First-principles data

compound; space group; system; method; remark; result
Sn2ZrS4Te2; P-3m1, no. 164; -2.25% uniaxial strain along [11-20]; r²SCAN+rVV10; -; mean atomic volume 25.8 Å^3/atom
Li2CaMgCl6; R3, no. 146; -; PBEsol; -; calculated direct band gap 5.630 eV
KLiTeBr4Cl2; C2, no. 5; -; PBEsol; -; mean atomic volume 31.6 Å^3/atom
Pd3Ag2Cu2; C2/m, no. 12; -; EAM (force field); without LO-TO splitting; maximum zone-center phonon frequency (no LO-TO splitting) 196 cm^-1
IrSbTe; Pmn21, no. 31; on the lattice of IrAsTe; PBEsol; -; "VRH shear modulus G 83.51 GPa; Young's modulus (Voigt–Reuss–Hill average) 222.7 GPa; Poisson's ratio (Voigt–Reuss–Hill average) 0.334; v_L (polycrystal) 5.277 km/s; polycrystalline shear wave velocity 2.637 km/s"
Sb7O5F11; C2; -; SevenNet-l3i5 (machine-learned potential); -; mean atomic volume 16.2 Å^3/atom
FeNi7B4; Cmm2, no. 35; +4.5% shear strain between [001] and [010]; HSE06; -; magnetic moment per atom 0.40 Bohr magnetons per atom
VHg; P21/m, no. 11; on the lattice of VAu; mBEEF; -; "spin polarisation near the Fermi level -8.04 %; maximum spin magnetic moment on a single atom 0.244 Bohr magnetons"